We ran PET-OMAD-S+D3(BJ) (machine-learned potential) on monoclinic GaAl5P4N2 [Cm, no. 8] and found that its θ_D^el is 541.7 K.